DFT results

Ag diffusion along the Σ17 (410)[001] symmetric tilt grain boundary in fcc Cu by r2SCAN (remark: this method missed its lab check) => relative energy of substitutional Ag, referenced to the most stable Ag state there 0.00 eV, energy of the Ag–vacancy pair on the Cu lattice sites above the Ag ground-state configuration there 0.46 eV, ΔE$_{int}$ for Ag (interstitial or interstitialcy, relative to the most stable Ag state there) 0.33 eV
Ag diffusion along the Σ3(111)[1-10] symmetric tilt GB in bcc Mo by r2SCAN (remark: this method missed its lab check) => relative energy of substitutional Ag, referenced to the most stable Ag state there 0.00 eV, energy of the Ag–vacancy pair on the Mo lattice sites above the Ag ground-state configuration there 0.93 eV, ΔE$_{int}$ for Ag (interstitial or interstitialcy, relative to the most stable Ag state there) 1.08 eV